## amorphous MoO3 surface bearing 4.1 OH groups per square nanometer, a model of the native oxide on Mo metal, MoO2Cl2 adsorbed on a full inhibitor layer of bis(dimethylamino)dimethylsilane (bound by SiMe2(NMe2)2 + H* → SiC4H12N* + C2H7N; 2.0 per nm²), less one molecule per cell,, cell footprint 1.46 nm²
r²SCAN+rVV10 results
remark: one patch of a glass that a learned potential made
minimum interatomic distance between Mo of the adsorbed molecule and O of the substrate surface: 2.57 Å
Δz of the precursor's Mo from the undisturbed layer's top heavy atom, positive above it: -2.1 Å
q_Bader of the adsorbed molecule: -0.01 e

## OH-terminated disordered RuO2 layer on Ru(0001) at 3.8 OH/nm², modelling native ruthenium oxide, bis(tert-butylimido)bis(dimethylamido)molybdenum adsorbed, cell footprint 1.57 nm²
r²SCAN+rVV10 results
remark: includes a change of the surface's moments; one patch of a glass that a learned potential made
minimum interatomic distance between Mo of the adsorbed molecule and O of the substrate surface: 2.05 Å
minimum interatomic distance between N of the adsorbed molecule and Ru of the substrate surface: 2.07 Å
minimum interatomic distance between N of the adsorbed molecule and H of the substrate surface: 1.62 Å
maximum adsorption-induced Mo–N bond stretching in the molecule: 10 %
q_Bader of the adsorbed molecule: 0.50 e

## a-WO3 with 4.1 OH/nm² (W native oxide model), MoCl5 adsorbed on a full inhibitor layer of 3-hexyne (bound by hexyne + H* → C6H11*; 2.7 per nm²), less one molecule per cell,, cell footprint 1.46 nm²
r²SCAN+rVV10 results
remark: one patch of a glass that a learned potential made
minimum interatomic distance between Mo of the adsorbed molecule and O of the substrate surface: 2.35 Å
Δz of the precursor's Mo from the undisturbed layer's top heavy atom, positive above it: -2.0 Å
q_Bader of the adsorbed molecule: -0.10 e

## hydroxylated h-La2O3(0001) with 10.0 OH nm⁻², MoO2Cl2 adsorbed, cell footprint 1.20 nm²
r²SCAN+rVV10 results
remark: includes a surface proton's move; the slab has a lower form; the surface has many forms, and lower ones may exist
minimum interatomic distance between Mo of the adsorbed molecule and O of the substrate surface: 1.86 Å
minimum interatomic distance between O of the adsorbed molecule and La of the substrate surface: 2.70 Å
minimum interatomic distance between Cl of the adsorbed molecule and La of the substrate surface: 3.11 Å
maximum adsorption-induced Mo–Cl bond stretching in the molecule: 19 %
q_Bader of the adsorbed molecule: -0.50 e